Computed values

HSE run on wurtzite gallium(III) nitride, Mn–F complex (Mn_Ga–F_N), charge -1, spin 5/2, about C1 symmetry, nucleus: F with 2 Ga at 1.88 to 2.13 Å and 1 Mn at 2.09 Å, part of the defect, 2.09 Å from the atom with the most spin (remark: in a test radical the isotropic part was over 25% off the all-electron value) finished: smallest-magnitude ¹⁹F HFC tensor principal component = 69.8 MHz, intermediate-magnitude principal value of the ¹⁹F hyperfine tensor = 80.7 MHz, largest-magnitude principal value of the ¹⁹F hyperfine tensor = 103 MHz, core-polarisation correction to a_iso(¹⁹F) = -5.42 MHz